atom of molybdenum in place of silicon at the coincidence boundary between Si-terminated (111) CoSi2 and Ta-terminated (0001) TaN of the WC structure type, substituting on the most open Si site, one solute atom per 0.86 nm², matched at 7:12 surface cells, rotated by 10.9°, TaN strained by -2.2% and -2.2% | r2SCAN meta-GGA (remark: not checked against measurements; an idealized interface, with no sites tried inside the TaN; may depend strongly on the coverage) | segregation energy relative to a substitutional site in bulk CoSi2 (negative = favorable segregation) 1.28 eV